Simulation summary

Task: estimate the r2SCAN+rVV10 result for Mn8Co in I4/mmm.
Answer: theoretical VBM–CBM gap 0.0 eV

Task: estimate the r2SCAN result for MnPtSb6 in C2/m.
Answer: incompressibility 49 GPa

Task: estimate the r2SCAN+U result for Ba2GdCu3O6 in P4/mmm.
Answer: maximum IR mode intensity 1781 km/mol per formula unit, ΣI_IR/V (all modes) 39.96 km/mol per Å³, strength of the most intense infrared absorption line normalised to the summed strength of all lines 25 % and maximum zone-center phonon frequency without the nonanalytic correction 631 1/cm

Q: What does r2SCAN+rVV10 give for La5Zn2O2 in Ima2?
A: The V/N is 26 Å³/atom.

Q: What does r2SCAN+U give for spinel CoCr2O4 in Fd-3m?
A: The rigidity modulus is 83 GPa and the elastic modulus (E) is 217 GPa.

Q: What does r2SCAN+U give for Rb2VO3 in Cmcm?
A: The density is 4.39 g cm⁻³ and the E_compound − E_competing phases is 20 meV/atom.

Task: estimate the r2SCAN result for Cs3Ag7 in Cmmm.
Answer: enthalpy of formation 0.0 eV per atom

Task: estimate the PBEsol result for KCo4Sb12 in Im-3.
Answer: rigidity modulus 60 GPa and elastic modulus (E) 148 GPa

Task: estimate the HSE06 result for defect chalcopyrite CdGa2S4 in I-4.
Answer: net magnetic moment μ 0.0 μB/atom

Q: What does r2SCAN give for the (010) surface plane of Ba4Cu3Mn2O4S4 in Ibam?
A: The surface energy is 0.7 J/m².

Task: estimate the HSE06 result for Mg2Al2Se4S in P-3m1.
Answer: theoretical VBM–CBM gap 2.4 eV

Q: What does r2SCAN+U+rVV10 give for FeVMoO7 in P-1?
A: The enthalpy of formation is -2.0 eV per atom.

Task: estimate the derived from AMSET without the carriers' screening of phonons (r2SCAN's bands fitted to HSE06's, with spin-orbit coupling), and from the phonons' Boltzmann equation (r2SCAN) result for chalcopyrite MgSiP2.
Answer: dimensionless figure of merit at 900 K, optimised over electron concentration, with the phonon thermal conductivity scaled from 300 K 0.165

Task: estimate the a learned potential, harmonic, on a structure that the potential relaxed and DFT didn't result for CsSb2S4 in P-1.
Answer: frequency of the softest zone-centre optic mode with a machine-learning interatomic potential (negative when imaginary) 45 1/cm, MLIP highest zone-center phonon frequency without the non-analytical correction 482 1/cm, lowest vibrational wavenumber among modes that double the unit cell (machine-learned force field, negative when imaginary) 23 1/cm, frequency of the most unstable phonon mode with a machine-learned interatomic potential (negative, or 0 if all modes are stable) 0 1/cm, highest phonon frequency from a machine-learned interatomic potential 483 1/cm and mean phonon frequency ⟨ω⟩ (MLIP) 167 1/cm

Q: What does r2SCAN give for K2NaGaAs2 in Ibam?
A: The enthalpy of formation is -0.6 eV per atom.

Task: estimate the r2SCAN's bands fitted to HSE06's (with spin-orbit coupling) result for Zn2TeSe in I-42d.
Answer: HSE06+SOC band gap of the bands used 1.95 eV